Ge7Si9 in P3m1, #156, substitutional aluminum on the silicon site (Al(Si)) (site 4 of 9), site fraction 1/27 by SevenNet-0 (machine-learned potential) -> substitution energy E_sub 0.22 eV
CaMgS2 in R-3m, #166 by DFT (LDA) -> computed VBM–CBM gap 2.44 eV
CsRb3Se6 in Cm, #8 by DFT-PBEsol -> directionally averaged hole effective mass (harmonic mean) 1.494 m_0, enthalpy of mixing ΔH_mix from the Cmc21 end members Rb2Se3 and Cs2Se3 -0.363 meV atom⁻¹
LiTaO3 in C2/m, #12 by DFT-r2SCAN -> formation energy -2.91 eV/atom; vs experiment: LiTaO3 (hexagonal, R3c): formation enthalpy -1419.2 kJ/mol, or -2.9418 eV/atom (298 K)
Pb2Sn2S3Se in P1, #1, neutral lead vacancy defect (Vac(Pb)) (next to 5 S and 1 Se), 32-atom host supercell by DFT-PBEsol -> mean radial shift ⟨Δr⟩ of the defect's first neighbours (negative if inward) 0.103 angstrom, largest displacement magnitude among host-lattice atoms 0.172 angstrom
WTeO6 in R-3, #148, (10-10)-oriented surface, 5.9-Å-thick slab by DFT-r2SCAN (remark: doubtful: it includes the strain energy of another functional's geometry) -> E_surf 0.88 J/m^2
Al, (111) surface slab, approx. thickness 12 Å, Ti instead of the outermost Al by DFT (LDA) -> electronic density of states near the Fermi level (within about 0.2 eV) 0.978 states/eV per atom, degree of spin polarisation around EF 21.79 %, maximum local spin moment 0.610 μ_B
Hf3ZrN4 in R-3m, #166 by PET-MAD-S 1.6 (machine-learned potential) -> V/N 11.8 Å³/atom